Computed values

At the HSE06@PBE level, Na2CO3 in C2/m (-1% biaxial strain in the (010) plane) shows a theoretical minimum direct energy gap of 6.204 eV.
At the GGA-PBE level, K2Zn3P2Br2 in Ima2 (+1.5% shear strain between [001] and [100]) shows a conduction-band effective mass of 0.28 m₀.
According to WC, ordered Mg0.5Zn0.5O in P3m1 (remark: doubtful: it includes the strain energy of another functional's geometry) has a formation energy per atom of -2.06 eV/atom.
According to GGA-PBE, Ta3Nb4Ru7 in P4mm (+2.25% biaxial strain in the (001) plane, other dimensions held) has a mean NN distance of 2.747 angstrom, a shortest Ru–neighbor distance in the first coordination shell of 2.676 angstrom and a distance from ruthenium to the furthest atom in its first coordination sphere of 3.214 angstrom.
At the GGA-PBE level, AgCdO4P in Cmcm shows an atomic volume of 13.0 Å3/atom.
At the GGA-PBE level, Y6MnCoSn in Immm shows a maximum local spin moment of 1.250 Bohr magnetons.
At the GGA-PBE level, HfN6Zr5 in P-6m2 (-2.4% biaxial strain in the (11-20) plane) shows an a-axis length of 3.140 angstrom, a length of lattice vector c of 16.08 angstrom, a ρ_calc of 8.537 g/cm³, a mean NN distance of 2.236 angstrom, a shortest N–neighbor distance in the first coordination shell of 2.222 angstrom and a distance from nitrogen to the furthest atom in its first coordination sphere of 2.292 angstrom.
At the GGA-PBEsol level, AlLiS2 in P3m1 shows an isotropic shear modulus μ (Hill approximation) of 17.36 GPa, an E_Hill of 45.96 GPa, a single-crystal elastic constant C11 of 84.81 GPa, a single-crystal elastic constant C12 of 40.68 GPa and a single-crystal elastic constant C13 of 23.51 GPa.